Computed values

Compound & Space group & System & Method & Result \\
\hline
Cu2La3Li4 & C2/m, No. 12 & - & DFT-r2SCAN & mean distance from the Li site to its 3 nearest neighbours 2.855 Å \\
H9Li2MgNi3 & P-3m1, No. 164 & biaxial ε_∥ = +1.5%, (0001) plane & DFT-HSE06 & calculated band gap 0.00 eV \\